Computed values

Within B3LYP-D4/C-PCM with no outer waters, aqueous-phase [HfF$_{3}$(OH)(H$_{2}$O)$_{2}$] (octahedral coordination, spin singlet) is found to have an O–H bond length of the H with the most positive partial charge of 0.971 Å, a ZPE correction of 169.8 kJ mol⁻¹ and a coordination number of Hf of 6.
Within B3LYP-D4/C-PCM with no outer waters, aqueous-phase [Fe(C$_{2}$O$_{4}$)(H$_{2}$O)$_{4}$] (octahedral, quintet, ligand bound by 2 carboxyl O; ligand, in any protonation state: oxalate) is found to have an O–H bond length of the H with the most positive partial charge of 0.971 Å, a ZPE correction of 320.3 kJ mol⁻¹ and a coordination number of Fe of 6.
the [TiOCl$_{3}$(H$_{2}$O)$_{2}$]⁻ anion in water (six-coordinate, distorted octahedral, singlet spin state) was studied in B3LYP-D4/C-PCM with no outer waters, where its O–H bond length of the H with the most positive partial charge equals 0.972 Å, its ZPE correction equals 144.8 kJ mol⁻¹ and its coordination number of Ti equals 6.
the [Fe(C$_{2}$H$_{4}$NO$_{2}$)(H$_{2}$O)$_{4}$]²⁺ complex in water (octahedral, sextet, ligand bound by 1 O on N and 1 carbonyl O, protonated at amide N; ligand, in any protonation state: acetohydroxamate) was studied in B3LYP-D4/C-PCM with no outer waters, where its O–H bond length of the H with the most positive partial charge equals 0.972 Å, its ZPE correction equals 439.9 kJ mol⁻¹ and its coordination number of Fe equals 6.
[Co(C$_{2}$H$_{2}$N$_{3}$)(H$_{2}$O)$_{5}$]⁺(aq) (octahedral, quartet, ligand bound by 1 ring N; ligand, in any protonation state: 1,2,3-triazole) was studied in B3LYP-D4/C-PCM with no outer waters, where its O–H bond length of the H with the most positive partial charge equals 0.971 Å, its ZPE correction equals 451.0 kJ mol⁻¹ and its coordination number of Co equals 6.
Within B3LYP-D4/C-PCM with no outer waters, aqueous-phase [WO$_{2}$F$_{2}$(H$_{2}$O)$_{2}$] (six-coordinate, distorted octahedral, singlet spin state) is found to have an O–H bond length of the H with the most positive partial charge of 0.973 Å, a ZPE correction of 157.2 kJ mol⁻¹ and a coordination number of W of 6.